Within r2SCAN+rVV10, initially bare wurtzite ZnO(10-10), after adsorbing 8.9 HF per nm² (1.34 nm² cell) (remark: a rebuilt layer, which a real surface needn't reach; from a provisional projection) is found to have an average ICOHP of the H-O bonds for added H coordinated to 1 O of -9.16 eV and an ICOBI-derived mean bond order of H–O bonds formed by added H having 1 O in the first coordination shell of 0.73.